Simulation summary

formula; theory; work of separation [J/m²]; work of adhesion (at most twice the metal's surface energy) [J/m²]; contact angle [degrees]; spacing [Å]
film of Re(0001) on N-terminated Ta2N(11−21); r2SCAN+rVV10; 3.61; 3.61; 82.8; 1.39